DFT results

Compound & Symmetry & Method & Formation enthalpy [eV atom⁻¹] \\
\hline
K3Au3P2 & R-3m & DFT-PBEsol & -0.47 \\
tetragonal GeAs & - & DFT-r2SCAN & 0.09 \\